Simulation summary

[DFT (r2SCAN)] Σ35 (513)[11-2] symmetric tilt grain boundary in rock-salt HfN: shortest Hf-Hf distance = 3.04 Å, shortest Hf-N distance = 2.06 Å, shortest N-N distance = 2.64 Å
[DFT (r2SCAN)] (012) twin boundary in monoclinic HfO2 (remark: a lower structure may exist; may depend on the cell's size; the boundary is a wide layer): shortest Hf-Hf distance = 3.04 Å, shortest Hf-O distance = 2.01 Å, shortest O-O distance = 2.50 Å